Calculated properties

[LDA] polar o-ZrO₂ with 6.25% of the cations replaced by Ba and 3.12% of the O sites left vacant as compensation, biaxially strained (0%) (111) film, single Zr₃₀Ba₂O₆₂ SQS, coherent polarization reversal, O-crossing path through Pbcm (cation planes traversed) (remark: not checked against measurements): ferroelectric switching barrier = 114.6 meV per formula unit, total energy change on polarization reversal with the dopant configuration frozen = 0.1 meV per formula unit, half the switched polarization along c = 59.8 μC cm⁻²
[rev-vdW-DF2] adsorbed SiBr₄ on the distorted bare c-TaN(100) surface, intact molecule, surface coverage 0.65 nm^-2 (remark: the same calculation in r2SCAN+rVV10 missed its lab check; partly dissociated, with a bond stretched by over 18%; the thin slab distorts; the surface is metastable, as it has a lower form; at best metastable, as a reacted form is lower in r2SCAN+rVV10): energy of adsorption, negative when adsorption is favorable = -4.27 eV